Calculated properties

Q: What does scalar-relativistic ωB97M-V give for the isolated neutral Ar–Rh diatomic system (lowest electronic state found, relative to the separated-atom limit) (remark: not checked against measurements)?
A: The energy relative to the separated atoms at R = 1.2 Å is 46.96 eV, the energy relative to the separated atoms at R = 1.3 Å is 30.86 eV, the energy relative to the separated atoms at R = 1.4 Å is 20.29 eV, the energy relative to the separated atoms at R = 1.5 Å is 13.26 eV, the energy relative to the separated atoms at R = 1.6 Å is 8.570 eV and the energy relative to the separated atoms at R = 1.8 Å is 3.096 eV.

Q: What does r²SCAN give for O at the (10-11)[1-210] symmetric tilt grain boundary in hcp Ti (one solute atom per 0.78 nm²) (remark: not checked against measurements; the host has moments that may be an artifact)?
A: The free-surface segregation energy of an interstitial solute in bulk titanium (Ti), solute at its post-cleavage position without relocation (negative if favourable) is -0.14 eV.

Q: What does r²SCAN ΔSCF on r²SCAN+rVV10 geometries give for a surface O atom (bonded to H and Ga, and to Si of the adsorbate; donating an H bond to O; 0.3 Å above the adsorbate-free surface's top heavy atom) beside intact adsorbed SiMe3Cl on non-crystalline InGaZnO4 carrying 6.9 OH per nm² of surface (areal coverage of 0.86 per square nanometer) (remark: its lab check passed, but had no case like this; one small patch, and a learned potential made the glass; the surface is metastable, as it has a lower form; partly dissociated, with a bond stretched by over 18%; at best metastable, as a reacted form is lower)?
A: The oxygen 1s ionisation energy referred to the adsorbate-free surface's vacuum level after calibration against a single measured line is 537.46 eV, the EB(O 1s) − EB(substrate O 1s) is 2.91 eV, the O 1s initial-state shift vs. the substrate line is 1.59 eV and the final-state relaxation term in BE(O 1s) − BE(substrate O 1s) is 1.32 eV.

Task: estimate the CCSD(T)//ωB97X-D3(BJ) result for the gas-phase dissociative electron attachment e⁻ + GeMe(vinyl) → GeMe⁻ + C2H3 (remark: not checked against measurements).
Answer: thermochemical threshold at 0 K 2.38 eV

Q: What does transition-state theory on r²SCAN+rVV10 give for the reaction [C4H10O3Si]H* + Ru(EtCp)2 → [C4H10O3Si]Ru(EtCp)* + EtCpH (Ru(EtCp)2 = bis(ethylcyclopentadienyl)ruthenium) at a full inhibitor layer of butyltrihydroxysilane (bound by Si(nBu)(OH)3 → SiC4H11O3* + H*; 2.8 per nm²) on methylated amorphous SiO2 as a model for SiOCH, with 2.8 Si–CH3 nm⁻² and 1.4 OH nm⁻² (supercell area 1.45 nm², p_gas = 10 Pa) (remark: not checked against measurements; one patch of a glass that a learned potential made; the slab may have a lower form; with estimated vibrations)?
A: The log10 of the desorption rate constant of the gaseous product in s⁻¹ at 250 °C is 5.3 and the lg of the reactive collision probability at the surface at 250 °C is -20.6.

Task: estimate the rev-vdW-DF2 result for an ordered monolayer of the alkyne C8H6 (R-C≡CH → RCC* + ½ H2, R = phenyl) on (0001) face of bare ruthenium (molecules packed at 3.97 per nm², 2 to a cell) (remark: this kind of calculation missed its lab check).
Answer: z_max(molecules) − z_max(uncoated surface), excluding H atoms 5.7 Å

Task: estimate the vdW-DF2 result for Mo(CO)6(ads) on bare cubic-phase TaN(100), distorted (molecularly adsorbed at 0.65 per nm²) (remark: the same calculation in r2SCAN+rVV10 missed its lab check; the thin slab distorts; the surface is metastable, as it has a lower form).
Answer: adsorption energy, defined as E(adsorbate/surface) − E(surface) − E(free adsorbate) -1.43 eV

Q: What does RPBE give for a pseudomorphic V overlayer on TiN(111) with a complete O layer occupying the next N lattice sites (remark: the same calculation in r2SCAN+rVV10 missed its lab check on wetting; an idealized termination)?
A: The formation energy per atom of monolayer 1 relative to the unstrained bulk metal (negative = wetting) is 1.53 eV, the change in surface energy on adding the first monolayer, relative to the bulk metal is 3.17 J m-2 and the adsorption energy per atom of the first monolayer, free-atom reference (positive = exothermic) is 3.31 eV.